[PBE-D4] zeolitic BPO4 (framework code ATS, P = 1 bar, T = 470 K), SF6 diluted to 10% in N2: selectivity = 231
[DFT-r2SCAN] K2Pt3Tl5 (P6/mmm): crystal density = 7.72 g/cm³, cohesive energy = 3.11 eV per atom, density of states at the Fermi level = 0.314 per eV per atom
[DFT-r2SCAN] CuNiY2 (Fm-3m): net magnetization = 0.00 μ_B/atom
[r²SCAN (Freysoldt)] threefold-coordinated oxygen vacancy adjacent to Sr in HfO2 at Δμ(O) = −2 eV (remark: Fermi level 2 eV below the conduction edge): energy of formation = 2.82 eV
[DFT-r2SCAN] CaCd2TeO6 (Pc): cell volume per atom = 12.7 Å3/atom
[DFT-r2SCAN] Co3CsO6 (P-31m): net magnetization = 0.00 μ_B/atom
[DFT-r2SCAN] CoGa8Hf2 (P4/mmm): cell volume per atom = 16.1 Å3/atom
[r²SCAN+rVV10] Ba2PbB6O12 (R-3), (01-15) surface: specific surface energy = 0.39 J/m^2
[DFT-r2SCAN] Al2C5Ti2W4 (P-6m2): cell volume per atom = 11.8 Å3/atom
[DFT-r2SCAN] AlHo2Ni2 (Immm) (remark: 4f moments left out): net magnetization = 0.00 μ_B/atom
[DFT-r2SCAN] Co2GaGeTh (P4/nmm): cell volume per atom = 16.7 Å3/atom
[r²SCAN+rVV10] F6HgSn (R-3): crystal density = 6.20 g/cm³, formation energy ΔEcp relative to the most competing phases = -23 meV atom⁻¹, cohesive energy = 3.52 eV per atom
[DFT-r2SCAN] Ca6Pt2Ru (P-62m): crystal density = 5.33 g/cm³, formation energy ΔEcp relative to the most competing phases = 125 meV atom⁻¹, cohesive energy = 3.80 eV per atom, density of states at the Fermi level = 0.41 per eV per atom
[DFT-r2SCAN] AlLa3Mg3Ni2 (10-12) surface (P-62m), spin-paired calculation: specific surface energy = 0.88 J/m^2
[DFT-r2SCAN] huntite-type gadolinium aluminum borate (remark: the magnetic order is undecided): maximum magnetic moment on an individual atom = 6.88 Bohr magnetons, saturation magnetization = 0.45 T, lowest energy among non-FM spin configurations, referenced to FM = 0.0 meV per magnetic atom
[DFT-r2SCAN] Al8Be4Zr (I4/mmm): crystal density = 3.15 g/cm³, formation energy ΔEcp relative to the most competing phases = 185 meV atom⁻¹, cohesive energy = 3.81 eV per atom, density of states at the Fermi level = 0.50 per eV per atom
[r²SCAN+rVV10] Cd3Cl8Mg (R-3m): net magnetization = 0.00 μ_B/atom
[DFT-r2SCAN] B2 MgSc (100) surface (Pm-3m): specific surface energy = 1.12 J/m^2
[rev-vdW-DF2] Br6CaTi (R3): formation enthalpy = -1.51 eV per atom
[r²SCAN] MoS2–WS2 alloy (5% WS2) doped with Ta to 10^20.6 cm⁻³, grown at 900 °C, anion share 0.85 and a hydrogen partial pressure of 10^−4 bar, with a post-growth anneal at 675 °C (remark: hydrogen from H2 or its compound with the anion, whichever gives it the lower chemical potential; an upper limit): base-10 logarithm of the compensating charge per cubic centimeter = 12
[DFT-r2SCAN] InPt2Sn2 (P-3m1): net magnetization = 0.00 μ_B/atom
[DFT-HSE06] As2Cs3I9 (P-3m1): calculated E_gap = 1.95 eV
[r²SCAN+rVV10] PtY (221) surface (Pm-3m): specific surface energy = 1.45 J/m^2
[DFT-r2SCAN] B4Co4Sc (I4_1/acd): crystal density = 6.52 g/cm³, cohesive energy = 5.73 eV per atom